{"formula": "K2HgGeTe4", "sg": "I-42m", "xc": "r2SCAN", "V/N [Å³/atom]": 34.1}
{"formula": "orthorhombic AlCuHf", "sg": "Amm2, orthorhombic", "xc": "r2SCAN", "V/N [Å³/atom]": 15.8}
{"formula": "Sr2ZnAl3", "sg": "Cm", "xc": "r2SCAN", "V/N [Å³/atom]": 24.6}
{"formula": "tetragonal ordered Hf₀.₂Ti₀.₈B", "sg": "I4/m, tetragonal", "xc": "r2SCAN", "V/N [Å³/atom]": 12.1}